Computed values

| crystal | space group | method | remark | energy of mixing from Fe2NiB2 and Fe2CoB2 in the Cmmm structure [meV/atom] |
|---|---|---|---|---|
| monoclinic NiCoFe4B4 | C2/m | HSE03 | doubtful: the cell and its end members may not have kept one structure | -9.187 |